First-principles data

The reaction Si-C + H2O → Si-OH + H-C of one molecule with one Si-C bond in a-SiOCN (11 at.% H, Si40O40N18C10H14 supercell) (averaged over 3 representative bonds) was studied in rev-vdW-DF2 on r2SCAN+rVV10 geometries (remark: the same calculation in r2SCAN+rVV10 missed its lab check on reaction energies; the glass is a bond-switching model), where its energy change on reaction, starting from the free gas and the gas-free glass (negative when favoured) equals 0.05 eV.
Within DFT-PBEsol, O guest atoms at the symmetric (20-21)[1-210] tilt boundary of hcp Ru (solute coverage of 1.39 nm⁻²) (remark: the same calculation in r2SCAN missed its lab check) is found to have a minimum segregation energy over all sites, relative to the most stable bulk Ru site (negative if bound) of -1.30 eV.
Within ωB97X-D3(BJ), gaseous LaCl3(OMe2) (name: trichloro(dimethyl ether)lanthanum) is found to have a zero-point energy of 2.310 eV.
A surface Zn atom (bonded to 3 O, and to Cl of the adsorbate; 1.3 Å below the adsorbate-free surface's top heavy atom) beside intact adsorbed MoO2Cl2 on hydroxylated wurtzite ZnO(0001), with 5.6 bridging OH per nm² (coverage 0.92 per nm²) was studied in r2SCAN ΔSCF on r2SCAN+rVV10 geometries (remark: its lab check passed, but had no case like this; the slab has an unscreened polarization field; partly dissociated, with a bond stretched by over 18%; the slab's own field lowers the top's lines by roughly 0.2 eV against the substrate's; a bond of the surface opens), where its Zn 2p3/2 binding energy shift relative to the substrate peak equals 0.37 eV and its initial-state contribution to the substrate-referenced zinc 2p3/2 binding-energy shift equals 0.31 eV.
Within ωB97M-V//r2SCAN+rVV10, the reaction O-H* + O-MoO2Cl* → (O)2MoO2* + HCl (later ligand exchange; following O-H* + MoO2Cl2 → O-MoO2Cl* + HCl; the grafted Mo is bonded to one O of the surface) on Si(100)-(2×1) with one OH and one H per dimer, all OH on the same side of the dimer row (periodic surface cell, 1.18 nm²) (remark: not checked against measurements) is found to have a reaction energy ΔEr to the isolated products of 0.71 eV, an energy of reaction to the adsorbed products (desorption not included) of 0.48 eV and a product desorption energy of 0.23 eV.
Al-substituted Si3Ge (P-4m2, 4.17% of the Si sublattice, dopant concentration 1.5×10²¹ cm⁻³) (ordered alloy, periodic array of neutral dopants, site beside 2 Si and 2 Ge, at the undoped r2SCAN lattice, site symmetry mm2, no spin-orbit coupling) was studied in LAK on r2SCAN geometries (remark: the same calculation in HSE06 missed its lab check; another form is close in energy, and other methods may prefer it), where its optical (conductivity) effective mass of holes equals 0.395 m₀ and its bare plasma frequency ωp equals 2.29 eV.
Within PW6B95-D3(BJ)//ωB97X-D3(BJ), the reactant complex of the gas-phase reaction MoOF4 + Si(OH)3(Si(OH)3) → MoO(Si(OH)3)F3 + SiF(OH)3 (singlet; second reactant: a molecular model of an oxygen vacancy, which is an Si-Si bond; surface modeled: silica) (remark: not checked against measurements) is found to have a 298 K enthalpy referenced to the isolated reactants of -80.8 kJ mol⁻¹.
Interstitial I in Ir in Fm-3m (under 1 bar each of HI and H2, if no compound forms) was studied in DFT-r2SCAN (remark: not checked against measurements; the small cell strains the interstitial, raising its energy), where its log₁₀ ceq (dissolved I atoms per host atom, T = 100 °C) equals -179.7, its log₁₀ ceq (dissolved I atoms per host atom, T = 400 °C) equals -102.4 and its log₁₀ ceq (dissolved I atoms per host atom, T = 800 °C) equals -66.4.